First-principles data

ordered Ba0.25Ca0.75Se (space group P4/mmm, no. 123); LDA; average electron effective mass 0.36 m0
LiAcPb2Se4 (space group I4/mmm); TASK; m_h* (harmonic average over directions) 0.182 m0
Sc3AsS2Se4 (space group Cm, no. 8); rVV10; average electron effective mass 0.75 m0
LiGaSSe (space group I212121), -2% biaxial strain in the (010) plane; PBEsol; lowest Γ-point phonon frequency excluding acoustic modes (imaginary reported as negative) 83.11 cm^-1
InAlGa2As4 (space group I-4, no. 82); PET-OMat-S (machine-learned potential); cell volume per atom 25.1 Å^3/atom
SrScInSnO6 (space group R3, no. 146); r2SCAN; cell volume per atom 13.3 Å^3/atom
HfSnO4 (space group Cmmm); PBEsol on HSE06 bands + SOC; 300 K electron mobility averaged over x, y and z 187.6 cm²/Vs; 300 K electron mobility averaged within the strain plane 175.0 cm²/Vs; electron mobility perpendicular to the strained plane at 300 K 212.7 cm²/Vs
SrSnSeO6 (space group P312, no. 149); SevenNet-0+D3(BJ) (machine-learned potential); second-order elastic constant C44 39.63 GPa; Hill-averaged Poisson ratio 0.309; v_L (polycrystal) 5.523 km/s; polycrystalline transverse sound velocity 2.905 km/s; Θ_D (elastic) 401.9 K
LaPdGa2Si (space group Imm2, no. 44); PBEsol; N(E) within ~0.2 eV of E_F 0.253 states/eV per atom; G_H 47.88 GPa; polycrystalline Young's modulus (Hill) 124.8 GPa; isotropically averaged Drude plasma energy 3.804 eV; directionally averaged resistivity–mean free path product 22.45 10⁻¹⁶ Ω m²; Hill-averaged Poisson ratio 0.304
Cd3SnTe4 (space group I-42m); PBEsol; lowest Γ-point phonon frequency excluding acoustic modes (imaginary reported as negative) 24.17 cm^-1
PtCuAg2 (space group P4mm); EAM (force field) (remark: doubtful: it relaxed to a cell whose proportions differ from the given one's by over 8%; without LO-TO splitting); highest phonon wavenumber at q = 0 (without LO–TO splitting) 209 cm^-1
HfZrB4 (space group Pmmm); PBEsol; compression modulus 258 GPa